calcium silver neptunium oxide (Ca2AgNpO6) [C2/m] by r²SCAN => magnetization M 0.00 μ_B/atom
intermetallic ScRhAu4 [C2/m] by r²SCAN => wavelength of the dip in R(λ) 470 nm, reflectivity at the bottom of the spectral dip 48 %
potassium indium titanium bromide (KIn2TiBr6) [P-1] by r2SCAN+U+rVV10 => electron effective mass for density of states calculations 2.6 m_0, effective density of states in the conduction band at room temperature 1.1e+20 per cm³, energy of the next same-spin conduction band above the lowest conduction band 0.00 eV, E_CBM(opposite spin) − E_CBM 0.64 eV, hole effective mass 1.8 m_0, valence-band density-of-states effective mass 1.5 m_0
sodium silver aluminum arsenide (Na2AgAlAs2) [Ibam] by r²SCAN => 4d-projected electron count per Ag site in the occupied bands 9.9, DOS-weighted average of E − E_VBM over occupied Ag 4d states -4.59 eV, 3p-projected electron count per Al site in the occupied bands 1.9, 4s-projected electron count per As site in the occupied bands 1.6, DOS-weighted average of E − E_VBM over occupied As 4s states -10.53 eV, 4p-projected electron count per As site in the occupied bands 4.3